HSE06 + spin-orbit coupling run on Ba7Pd(BO3)6 (space group R-3, no. 148), electron carriers (remark: The electrons are so heavy that they may hop rather than move in bands, which the calculation assumes) finished: thermopower S with 1e+18 carriers/cm³ at 600 K = -782 μV K⁻¹, thermopower S with 1e+19 carriers/cm³ at 600 K = -584 μV K⁻¹, thermopower S with 1e+20 carriers/cm³ at 600 K = -385 μV K⁻¹, thermopower S with 1e+21 carriers/cm³ at 600 K = -177 μV K⁻¹
HSE06 + spin-orbit coupling run on Mg15ZnO16 (space group P4/mmm), electrons finished: thermopower S with 1e+18 carriers/cm³ at 600 K = -452 μV K⁻¹, thermopower S with 1e+19 carriers/cm³ at 600 K = -258 μV K⁻¹, thermopower S with 1e+20 carriers/cm³ at 600 K = -96 μV K⁻¹